{"compound": "Mg₃PdAl₃Si₂", "space_group": "P-62m", "method": "r2SCAN", "enthalpy of formation [eV atom⁻¹]": -0.33}
{"compound": "Ca₂InGaTe₅", "space_group": "Cmc2₁", "method": "r2SCAN+rVV10", "enthalpy of formation [eV atom⁻¹]": -1.01}
{"compound": "Na₂PuHf₂Se₆", "space_group": "C2/m", "method": "r2SCAN+rVV10", "enthalpy of formation [eV atom⁻¹]": -1.58}
{"compound": "CsLiCeS₃", "space_group": "P2₁/m", "method": "r2SCAN+rVV10", "enthalpy of formation [eV atom⁻¹]": -1.82}
{"compound": "Hf₄GeSb₇", "space_group": "Pm", "method": "r2SCAN", "enthalpy of formation [eV atom⁻¹]": -0.48}
{"compound": "Fe₄(PO₄)₃(OH)₃", "space_group": "C2/c", "method": "r2SCAN+U", "enthalpy of formation [eV atom⁻¹]": -1.98}
{"compound": "C8H6BrNS", "space_group": "P212121", "method": "r2SCAN+rVV10", "enthalpy of formation [eV atom⁻¹]": 0.09}
{"compound": "Pb2CmSbO6", "space_group": "C2/c", "method": "r2SCAN", "enthalpy of formation [eV atom⁻¹]": -1.97}